[RPBE] orthorhombic Sn2Hf in Fddd, (3 1 1) face: adsorption energy of H by RPBE = -0.23 eV
[RPBE] Ti2Nb3S4 in C2/m, (10-1) surface, slab: large: adsorption energy of H by RPBE = 0.16 eV
[RPBE] trigonal Au11PdZr33C30 in P-3, (0001) face, slab: large: adsorption energy of H by RPBE = 0.00 eV, adsorption energy of OH by RPBE = 1.07 eV, adsorption energy of H less that of OH by RPBE = -1.06 eV
[RPBE] orthorhombic ZrCa2O4 in Pbca, (0 0 1) face: adsorption energy of H by RPBE = 0.99 eV
[RPBE] La5Sb2Te2 in I4/mmm, (001) surface, slab: large: adsorption energy of H by RPBE = 0.18 eV, adsorption energy of CO by RPBE = -0.45 eV, adsorption energy of H less that of CO by RPBE = 0.62 eV
[RPBE] tetragonal Al19ScAs20 in P-4: adsorption energy of H by RPBE = 0.69 eV
[RPBE] cubic ZnNiSb in F-43m, (1 1 0) face: adsorption energy of H by RPBE = -0.07 eV
[RPBE] orthorhombic Au3Ta16C8Sb3 in Imm2, (0 1 0) face, slab: large: adsorption energy of H by RPBE = 0.51 eV
[RPBE] Fe3Pd in P4/nmm, (001) surface: adsorption energy of H by RPBE = -0.06 eV, adsorption energy of N by RPBE = 1.27 eV, adsorption energy of H less that of N by RPBE = -1.33 eV
[RPBE] Mo3N3H in P-3m1, (0001) surface: adsorption energy of H by RPBE = -1.07 eV, adsorption energy of OH by RPBE = 1.09 eV, adsorption energy of H less that of OH by RPBE = -2.16 eV
[RPBE] triclinic Mo3NbO8 in P1, (0 1 -1) face, slab: large: adsorption energy of H by RPBE = -0.59 eV
[RPBE] trigonal Ga3Ni2 in P-3m1, slab: large: adsorption energy of H by RPBE = -0.01 eV
[RPBE] cubic Zn3Pt12Y in Im-3m, (1 1 1) face: adsorption energy of H by RPBE = -0.54 eV, adsorption energy of OH by RPBE = -0.30 eV, adsorption energy of H less that of OH by RPBE = -0.24 eV
[RPBE] trigonal Mn2C in P-31m, (11-21) face, slab: large: adsorption energy of H by RPBE = -0.84 eV
[RPBE] tetragonal V24Si24SbAs22Te in P4mm, (0 0 1) face, slab: large: adsorption energy of H by RPBE = -0.03 eV, adsorption energy of OH by RPBE = 0.29 eV, adsorption energy of H less that of OH by RPBE = -0.32 eV
[RPBE] trigonal PtRu3 in P-3m1, (0001) face, slab: large: adsorption energy of H by RPBE = -0.06 eV
[RPBE] monoclinic Pd2SiSb in P21/m, (0 0 1) face, slab: large: adsorption energy of H by RPBE = 0.44 eV, adsorption energy of CO by RPBE = -0.29 eV, adsorption energy of H less that of CO by RPBE = 0.73 eV
[RPBE] IrIn3 in Cmcm, (001) surface: adsorption energy of H by RPBE = -0.16 eV, adsorption energy of S by RPBE = -0.60 eV, adsorption energy of H less that of S by RPBE = 0.44 eV
[RPBE] Ir6ZnGa2Al3 in Immm, (100) surface: adsorption energy of H by RPBE = -0.56 eV, adsorption energy of OH by RPBE = -0.24 eV, adsorption energy of H less that of OH by RPBE = -0.32 eV
[RPBE] orthorhombic MgLi4O3 in Imm2, (0 1 0) face: adsorption energy of H by RPBE = 0.68 eV
[RPBE] CsCl-type MgPd in Pm-3m, (110) surface, slab: large: adsorption energy of H by RPBE = -0.22 eV, adsorption energy of CO by RPBE = -0.76 eV, adsorption energy of H less that of CO by RPBE = 0.53 eV
[RPBE] Mg5RhPd5Bi in P4/nmm, (001) surface: adsorption energy of H by RPBE = -0.01 eV
[RPBE] hexagonal CoMo2As3 in P63/mmc, (10-16) face: adsorption energy of H by RPBE = -0.47 eV, adsorption energy of Cl by RPBE = -1.17 eV, adsorption energy of H less that of Cl by RPBE = 0.70 eV
[RPBE] orthorhombic CdHg5Nb3Ta18Ti3 in Cmm2, (0 0 1) face: adsorption energy of H by RPBE = 0.01 eV, adsorption energy of OH by RPBE = 0.00 eV, adsorption energy of H less that of OH by RPBE = 0.01 eV